Relaxed structures from a DFT study of interstitial Zn at the Sb core of the 30° Shockley partial in AlSb (F-43m)

They can include metastable forms and reference structures, such as a clean host or a free molecule. Learned potentials proposed many of the starting structures, and made any amorphous part.

The defect in the dipole's cell (Al288Sb288Zn, charge +2), relaxed in r2SCAN:
577
Lattice="23.3494 -21.4254 1.0394 22.1577 21.4254 -0.9375 0 0 17.4789" pbc="T T T"
Sb 13.609 10.246 -0.402
Al 16.15 11.127 -0.267
Al 31.297 11.158 -0.328
Sb 18.726 6.684 -0.214
Sb 26.313 6.675 -0.18
Al 21.256 7.565 -0.179
Al 28.828 7.563 -0.237
Sb 21.229 10.242 -0.197
Sb 28.794 10.238 -0.243
Al 23.755 11.127 -0.191
Sb 16.179 13.811 -0.238
Sb 23.762 13.807 -0.154
Al 18.717 14.695 -0.165
Al 26.283 14.698 -0.185
Al 18.796 4.009 -0.138
Al 26.39 4.002 -0.117
Sb 18.789 17.374 -0.069
Sb 26.322 17.378 -0.101
Al 24.011 0.438 0.037
Al 21.325 18.281 -0.047
Sb 13.976 -0.458 0.133
Al 16.489 0.459 0.078
Al 14.11 -3.144 0.292
Al 29.274 -3.12 0.254
Sb 31.912 -7.564 0.42
Sb 34.462 -3.916 0.416
Al 11.65 -6.759 0.527
Al 34.443 -6.62 0.522
Sb 11.626 -4.086 0.527
Sb 9.127 -7.606 0.644
Al 6.68 -3.144 0.77
Zn 10.707 -0.743 0.812
Al 37.018 -3.075 0.907
Sb 6.829 -0.455 0.917
Al 4.341 0.474 1.03
Sb 44.886 -0.462 1.164
Al 42.389 0.45 1.236
Sb 4.614 3.141 1.31
Sb 37.193 -0.416 1.38
Al 7.171 4.027 1.377
Sb 7.237 6.702 1.484
Al 37.578 4.077 1.616
Sb 37.623 6.737 1.662
Al 9.79 7.548 1.693
Sb 12.414 3.072 1.83
Sb 35.073 3.25 1.814
Al 32.588 7.623 1.807
Sb 32.568 10.283 1.831
Al 12.342 11.168 1.758
Sb 14.902 6.674 1.869
Sb 30.096 6.68 1.94
Sb 17.425 10.243 1.931
Al 14.958 3.994 1.957
Al 30.163 4.005 2.007
Sb 22.527 6.676 2.013
Al 17.441 7.563 1.958
Al 25.048 7.56 2.004
Sb 25.013 10.235 1.991
Al 19.958 11.128 1.985
Al 27.532 11.12 1.95
Sb 19.976 13.808 2.023
Sb 27.523 13.793 1.988
Al 22.504 14.699 2.039
Sb 32.743 -0.46 2.119
Sb 20.079 3.117 2.066
Sb 27.657 3.108 2.071
Al 22.602 4.002 2.08
Sb 22.563 17.379 2.132
Al 25.087 18.289 2.106
Sb 25.308 -0.457 2.218
Al 20.248 0.448 2.228
Al 27.819 0.435 2.182
Sb 17.743 -0.452 2.272
Sb 20.397 -18.297 2.393
Al 22.917 -17.387 2.35
Sb 22.993 -14.712 2.442
Al 25.52 -13.817 2.448
Al 22.996 -6.687 2.448
Sb 22.933 -4.012 2.373
Al 17.876 -3.126 2.396
Al 25.456 -3.128 2.38
Al 12.771 0.47 2.385
Al 17.974 -13.804 2.506
Sb 17.981 -11.134 2.534
Sb 25.548 -11.142 2.481
Al 28.081 -10.259 2.528
Al 20.498 -10.247 2.484
Sb 20.475 -7.573 2.464
Sb 28.074 -7.581 2.499
Al 15.423 -6.704 2.541
Sb 15.369 -4.027 2.478
Sb 30.566 -4.015 2.479
Al 33.09 -3.083 2.533
Al 30.607 -6.692 2.58
Al 35.052 0.712 2.63
Sb 33.165 -11.181 2.685
Al 12.935 -10.282 2.662
Sb 12.921 -7.617 2.69
Sb 35.713 -7.559 2.738
Al 10.392 -3.25 2.795
Al 7.876 -6.746 2.855
Sb 7.878 -4.08 2.932
Al 38.26 -6.707 2.975
Sb 38.321 -4.025 3.07
Al 8.055 0.493 3.133
Al 40.88 -3.148 3.16
Sb 3.097 -0.451 3.208
Al 0.597 0.46 3.281
Sb 10.461 -0.614 3.358
Sb 41.145 -0.478 3.401
Al 38.646 0.395 3.519
Sb 8.456 3.123 3.57
Sb 38.802 3.094 3.753
Al 11.048 3.915 3.945
Sb 11.064 6.618 3.914
Al 36.368 7.612 3.86
Al 33.872 4.178 4.007
Sb 33.831 6.816 3.999
Al 13.601 7.55 4.029
Sb 13.607 10.245 3.968
Al 31.308 11.131 4.04
Al 28.833 7.565 4.129
Sb 28.795 10.236 4.125
Al 16.146 11.132 4.104
Sb 16.169 13.818 4.135
Sb 16.267 3.108 4.177
Sb 31.429 3.103 4.18
Al 18.797 4.006 4.233
Al 26.39 3.998 4.249
Sb 18.725 6.68 4.156
Sb 26.318 6.672 4.186
Al 21.255 7.563 4.191
Sb 21.228 10.24 4.172
Al 23.753 11.126 4.178
Sb 23.76 13.805 4.215
Al 18.708 14.696 4.209
Al 26.28 14.697 4.187
Al 31.527 0.406 4.329
Sb 23.877 3.11 4.274
Sb 18.77 17.377 4.312
Sb 26.322 17.376 4.271
Al 21.305 18.282 4.327
Sb 21.54 -0.451 4.409
Sb 29.026 -0.463 4.41
Al 24.045 0.438 4.392
Sb 24.162 -18.288 4.531
Al 26.699 -17.381 4.541
Al 21.665 -3.124 4.547
Al 16.512 0.449 4.463
Al 19.142 -17.398 4.591
Sb 26.78 -14.706 4.635
Al 21.733 -13.82 4.632
Sb 24.263 -7.577 4.641
Al 19.213 -6.691 4.65
Sb 19.153 -4.018 4.577
Sb 26.734 -4.021 4.587
Al 29.261 -3.126 4.63
Sb 14.022 -0.481 4.576
Sb 19.216 -14.72 4.676
Al 29.32 -13.82 4.704
Sb 21.754 -11.143 4.666
Sb 29.358 -11.139 4.726
Al 16.722 -10.255 4.727
Al 24.279 -10.253 4.662
Sb 16.7 -7.585 4.712
Al 26.792 -6.696 4.67
Al 14.124 -3.162 4.679
Sb 14.214 -11.157 4.82
Al 31.9 -10.254 4.845
Sb 31.915 -7.56 4.789
Sb 34.48 -3.913 4.78
Al 11.664 -6.784 4.91
Al 34.449 -6.619 4.888
Sb 11.655 -4.125 4.944
Sb 9.137 -7.629 5.016
Al 6.678 -3.14 5.15
Al 35.106 0.712 5.245
Al 37.058 -3.107 5.257
Sb 6.832 -0.454 5.31
Al 4.345 0.474 5.413
Sb 44.825 -0.459 5.548
Al 42.322 0.45 5.638
Sb 37.423 -0.482 5.727
Sb 4.612 3.142 5.684
Al 7.171 4.024 5.754
Al 37.602 4.078 5.949
Sb 7.236 6.701 5.858
Sb 37.632 6.736 6.026
Sb 35.114 3.227 6.14
Al 9.788 7.551 6.062
Al 12.34 11.17 6.127
Sb 12.394 3.034 6.197
Sb 14.895 6.657 6.237
Al 32.582 7.623 6.213
Sb 32.569 10.279 6.218
Al 14.941 3.971 6.322
Al 30.153 4.006 6.345
Sb 30.089 6.68 6.309
Al 17.433 7.554 6.325
Sb 17.421 10.235 6.297
Al 27.53 11.11 6.32
Sb 20.09 3.118 6.433
Sb 27.648 3.106 6.441
Al 22.61 4.003 6.449
Sb 22.53 6.676 6.381
Al 25.051 7.557 6.371
Sb 25.011 10.231 6.359
Al 19.955 11.121 6.354
Sb 19.974 13.8 6.389
Sb 27.516 13.781 6.357
Al 22.5 14.694 6.406
Sb 32.957 -0.4 6.478
Sb 22.553 17.373 6.496
Al 25.073 18.286 6.47
Sb 17.816 -0.46 6.62
Sb 25.279 -0.461 6.606
Al 27.779 0.433 6.581
Al 20.301 0.451 6.588
Al 22.903 -17.384 6.724
Sb 22.931 -4.015 6.747
Sb 20.38 -18.296 6.768
Sb 22.986 -14.709 6.813
Al 25.515 -13.811 6.82
Sb 20.475 -7.574 6.838
Al 22.995 -6.689 6.82
Sb 15.406 -4.051 6.844
Sb 30.59 -3.991 6.845
Al 17.903 -3.134 6.763
Al 25.452 -3.131 6.753
Al 12.675 0.408 6.753
Al 17.98 -13.803 6.872
Sb 17.983 -11.134 6.906
Sb 25.548 -11.135 6.851
Al 20.499 -10.247 6.855
Al 28.083 -10.25 6.901
Sb 28.082 -7.57 6.869
Al 15.443 -6.725 6.909
Al 30.618 -6.675 6.948
Al 33.121 -3.049 6.89
Al 12.95 -10.33 7.027
Sb 12.955 -7.681 7.038
Sb 33.164 -11.179 7.055
Sb 35.708 -7.557 7.11
Al 7.87 -6.766 7.217
Al 10.386 -3.302 7.178
Sb 7.865 -4.105 7.304
Al 38.252 -6.703 7.356
Sb 38.301 -4.019 7.467
Al 40.856 -3.137 7.542
Sb 3.066 -0.454 7.56
Al 0.583 0.467 7.632
Al 7.991 0.484 7.559
Sb 10.369 -0.675 7.764
Sb 41.048 -0.458 7.816
Sb 8.456 3.113 7.947
Al 38.54 0.472 7.974
Sb 38.778 3.147 8.14
Al 36.371 7.591 8.236
Al 11.054 3.92 8.307
Sb 11.063 6.62 8.28
Sb 13.607 10.246 8.335
Al 33.868 4.051 8.354
Sb 33.855 6.72 8.361
Al 13.601 7.551 8.393
Al 31.296 11.138 8.41
Sb 16.279 3.112 8.536
Sb 31.392 3.128 8.54
Sb 18.729 6.685 8.523
Al 28.828 7.555 8.502
Sb 21.227 10.24 8.542
Sb 28.791 10.227 8.495
Al 16.148 11.126 8.472
Al 23.752 11.123 8.547
Sb 16.175 13.809 8.501
Al 31.606 0.466 8.621
Sb 23.878 3.109 8.648
Al 18.804 4.011 8.596
Al 26.392 3.999 8.623
Sb 26.312 6.672 8.559
Al 21.258 7.564 8.559
Sb 23.752 13.801 8.585
Al 18.712 14.693 8.574
Al 26.271 14.69 8.553
Sb 26.297 17.367 8.636
Sb 29.097 -0.453 8.749
Sb 18.778 17.373 8.671
Al 21.311 18.28 8.694
Sb 14.122 -0.494 8.837
Sb 21.527 -0.452 8.802
Al 24.029 0.438 8.782
Al 16.579 0.456 8.781
Sb 24.159 -18.283 8.898
Al 26.695 -17.375 8.909
Al 21.665 -3.125 8.924
Al 19.136 -17.389 8.969
Sb 26.777 -14.701 9.004
Al 21.731 -13.816 9.006
Sb 21.755 -11.139 9.039
Al 24.28 -10.249 9.034
Sb 24.266 -7.573 9.013
Al 19.211 -6.695 9.026
Al 26.796 -6.69 9.039
Sb 19.155 -4.021 8.958
Sb 26.742 -4.013 8.956
Al 14.148 -3.175 9.027
Al 29.273 -3.121 8.994
Sb 19.212 -14.713 9.051
Al 29.32 -13.824 9.077
Sb 29.357 -11.142 9.097
Al 16.718 -10.266 9.103
Sb 16.7 -7.594 9.093
Sb 14.21 -11.174 9.207
Al 31.897 -10.255 9.215
Sb 31.91 -7.56 9.159
Al 11.69 -6.879 9.241
Sb 11.718 -4.248 9.238
Sb 34.461 -3.914 9.155
Al 34.442 -6.619 9.262
Sb 9.137 -7.632 9.379
Al 6.645 -3.149 9.504
Al 37.018 -3.073 9.647
Sb 6.689 -0.457 9.672
Al 4.239 0.492 9.784
Sb 44.855 -0.462 9.908
Al 42.366 0.452 9.979
Sb 37.194 -0.414 10.119
Sb 4.602 3.148 10.054
Al 7.176 4.011 10.129
Sb 7.235 6.691 10.231
Al 37.578 4.077 10.362
Sb 37.623 6.737 10.415
Al 9.788 7.549 10.431
Sb 12.442 3.074 10.545
Al 32.587 7.616 10.548
Al 12.341 11.168 10.496
Sb 35.073 3.25 10.556
Sb 14.91 6.682 10.601
Sb 32.57 10.274 10.571
Sb 10.432 -0.676 10.717
Al 14.971 4.005 10.683
Al 30.162 4.001 10.749
Sb 30.094 6.676 10.68
Al 17.446 7.568 10.694
Al 25.049 7.559 10.743
Sb 17.426 10.247 10.669
Sb 25.012 10.233 10.729
Al 19.959 11.128 10.724
Al 27.531 11.115 10.687
Sb 27.521 13.788 10.72
Sb 20.083 3.118 10.803
Sb 27.655 3.107 10.813
Al 22.604 4.003 10.819
Sb 22.528 6.676 10.752
Sb 19.972 13.808 10.762
Al 22.499 14.697 10.778
Al 25.07 18.283 10.842
Sb 32.743 -0.459 10.86
Al 12.822 0.445 10.944
Al 27.819 0.434 10.927
Sb 22.549 17.375 10.871
Sb 17.77 -0.453 11.007
Sb 25.307 -0.456 10.97
Al 20.266 0.45 10.973
Sb 20.388 -18.295 11.135
Al 22.906 -17.381 11.093
Sb 22.935 -4.012 11.121
Al 17.893 -3.127 11.136
Al 25.457 -3.128 11.124
Sb 22.987 -14.708 11.183
Al 25.515 -13.813 11.191
Sb 25.545 -11.138 11.222
Al 20.498 -10.247 11.228
Sb 20.476 -7.573 11.214
Sb 28.073 -7.578 11.24
Al 22.996 -6.687 11.192
Sb 15.395 -4.043 11.219
Sb 30.565 -4.014 11.22
Al 17.974 -13.804 11.251
Sb 17.981 -11.135 11.283
Al 28.079 -10.255 11.271
Al 15.433 -6.717 11.281
Al 30.607 -6.691 11.321
Al 10.402 -3.291 11.341
Al 33.09 -3.083 11.273
Sb 33.163 -11.181 11.423
Al 12.945 -10.316 11.41
Sb 12.942 -7.661 11.432
Al 35.053 0.712 11.371
Sb 35.712 -7.559 11.477
Al 7.875 -6.754 11.577
Sb 7.884 -4.089 11.641
Al 38.259 -6.707 11.715
Al 8.153 0.45 11.743
Sb 38.319 -4.025 11.811
Al 40.877 -3.148 11.903
Sb 3.033 -0.458 11.953
Al 0.552 0.466 12.03
Sb 41.141 -0.478 12.15
Al 38.642 0.394 12.266
Sb 8.503 3.078 12.295
Sb 38.8 3.093 12.499
Sb 11.073 6.622 12.644
Al 36.366 7.621 12.615
Al 11.081 3.921 12.659
Al 33.872 4.18 12.749
Sb 33.83 6.819 12.743
Sb 13.61 10.25 12.706
Al 13.609 7.556 12.761
Al 16.149 11.135 12.843
Al 31.308 11.137 12.775
Sb 16.268 3.118 12.907
Sb 31.43 3.104 12.922
Sb 18.727 6.683 12.894
Sb 26.318 6.673 12.927
Al 21.256 7.564 12.93
Al 28.832 7.567 12.869
Sb 21.229 10.241 12.911
Sb 28.796 10.239 12.862
Al 23.755 11.127 12.917
Sb 16.171 13.821 12.875
Al 26.283 14.696 12.918
Sb 23.874 3.11 13.016
Al 18.798 4.008 12.968
Al 26.388 3.998 12.991
Sb 23.762 13.805 12.952
Al 18.71 14.698 12.95
Sb 26.327 17.376 12.996
Al 24.033 0.439 13.143
Al 31.527 0.408 13.072
Sb 18.771 17.378 13.055
Al 21.307 18.282 13.071
Sb 13.972 -0.476 13.198
Sb 29.027 -0.462 13.154
Sb 21.523 -0.449 13.169
Al 16.468 0.454 13.151
Sb 24.154 -18.285 13.271
Al 19.138 -17.397 13.335
Al 26.692 -17.376 13.281
Sb 19.148 -4.012 13.33
Sb 26.735 -4.02 13.33
Al 21.66 -3.121 13.294
Sb 19.215 -14.72 13.42
Sb 26.777 -14.702 13.376
Al 21.732 -13.819 13.376
Al 29.32 -13.822 13.444
Sb 21.754 -11.142 13.41
Al 24.278 -10.252 13.405
Sb 24.264 -7.576 13.385
Al 19.209 -6.686 13.397
Al 26.792 -6.694 13.412
Al 14.115 -3.15 13.385
Al 29.262 -3.125 13.372
Sb 29.359 -11.14 13.466
Al 16.719 -10.25 13.476
Sb 16.695 -7.579 13.466
Sb 31.916 -7.561 13.529
Sb 34.48 -3.914 13.52
Sb 14.209 -11.145 13.589
Al 31.9 -10.256 13.586
Al 11.649 -6.748 13.592
Al 34.449 -6.62 13.629
Sb 11.629 -4.076 13.565
Sb 9.134 -7.622 13.744
Al 6.686 -3.144 13.859
Sb 6.865 -0.455 13.943
Al 37.058 -3.109 13.999
Al 35.108 0.712 13.987
Al 4.369 0.472 14.09
Sb 44.821 -0.46 14.308
Al 42.32 0.449 14.389
Sb 4.625 3.136 14.409
Sb 37.421 -0.484 14.472
Al 7.192 4.001 14.471
Sb 7.245 6.683 14.586
Al 37.601 4.08 14.694
Sb 37.632 6.739 14.773
Al 9.794 7.543 14.797
Sb 12.427 3.088 14.925
Sb 35.114 3.228 14.881
Al 12.341 11.168 14.867
Sb 14.908 6.682 14.974
Sb 30.09 6.688 15.05
Al 32.582 7.636 14.953
Sb 17.428 10.246 15.037
Sb 32.566 10.295 14.959
Al 14.965 4.005 15.058
Al 30.153 4.012 15.086
Sb 22.527 6.675 15.122
Al 17.445 7.568 15.064
Al 25.049 7.558 15.111
Sb 25.012 10.232 15.099
Al 19.962 11.128 15.093
Al 27.53 11.114 15.058
Sb 19.982 13.807 15.129
Sb 27.516 13.786 15.093
Al 22.51 14.7 15.145
Sb 32.959 -0.399 15.218
Sb 20.078 3.118 15.175
Sb 27.649 3.11 15.181
Al 22.602 4 15.19
Sb 22.573 17.379 15.234
Al 25.099 18.29 15.204
Sb 25.277 -0.46 15.349
Al 20.236 0.448 15.332
Al 27.777 0.436 15.322
Sb 17.721 -0.446 15.363
Al 12.754 0.467 15.365
Sb 20.381 -18.298 15.51
Al 22.904 -17.385 15.466
Sb 22.928 -4.014 15.491
Al 17.871 -3.119 15.502
Al 25.45 -3.13 15.495
Sb 22.988 -14.711 15.554
Al 17.979 -13.8 15.616
Al 25.515 -13.812 15.562
Sb 25.55 -11.136 15.592
Al 20.498 -10.245 15.598
Al 28.084 -10.249 15.639
Sb 20.473 -7.572 15.582
Sb 28.084 -7.57 15.608
Al 15.418 -6.698 15.65
Al 22.993 -6.687 15.562
Sb 15.365 -4.022 15.581
Sb 30.591 -3.992 15.585
Al 33.122 -3.049 15.631
Sb 17.982 -11.131 15.65
Al 30.62 -6.676 15.688
Sb 33.166 -11.186 15.793
Al 12.929 -10.261 15.774
Sb 12.906 -7.588 15.783
Al 10.374 -3.289 15.795
Sb 10.375 -0.633 15.786
Sb 35.709 -7.559 15.85
Al 7.868 -6.757 15.948
Sb 7.863 -4.095 16.025
Al 38.254 -6.704 16.097
Sb 38.303 -4.021 16.208
Al 8.016 0.498 16.194
Al 40.859 -3.138 16.284
Sb 3.133 -0.451 16.283
Al 0.632 0.46 16.369
Sb 41.049 -0.46 16.565
Al 38.542 0.469 16.717
Sb 8.467 3.112 16.679
Sb 38.782 3.143 16.879
Al 11.06 3.915 17.041
Sb 11.067 6.617 17.022
Al 36.364 7.613 16.971
Al 33.869 4.057 17.093
Sb 33.855 6.727 17.099
Al 13.604 7.551 17.135
Sb 16.264 3.119 17.284
Sb 31.393 3.132 17.278
Al 31.607 0.469 17.359
Sb 23.875 3.11 17.387
Sb 21.501 -0.45 17.531
Sb 29.1 -0.452 17.486
Sb 24.172 -18.288 17.633
Al 26.709 -17.384 17.641
Al 19.139 -17.392 17.71
Sb 26.785 -14.709 17.74
Al 21.733 -13.817 17.746
Sb 19.135 -4.012 17.692
Sb 26.745 -4.014 17.694
Al 21.65 -3.123 17.661
Sb 19.215 -14.715 17.79
Al 29.326 -13.828 17.803
Sb 21.758 -11.141 17.777
Sb 29.36 -11.145 17.831
Al 16.711 -10.253 17.84
Al 24.282 -10.25 17.774
Sb 16.684 -7.58 17.827
Sb 24.269 -7.574 17.751
Al 19.2 -6.687 17.762
Al 26.798 -6.69 17.778
Sb 14.197 -11.144 17.938
Al 31.9 -10.258 17.953
